Task: estimate the GGA-PBEsol result for the (11-20) face of Pb5S3SeTe (R3m, no. 160) (8.6 Å thick layer).
Answer: mean distance to the closest neighbouring atom 2.785 Å, distance between the top and bottom atomic planes of the slab 7.019 Å and shortest interatomic distance d_min 2.723 Å

Task: estimate the vdW-DF2 result for the point defect As_N (site 1 of 6) in In5AlN6 (P3m1, no. 156) (1/18 substitution) (remark: doubtful: it includes the strain energy of another functional's geometry).
Answer: substitution energy 1.40 eV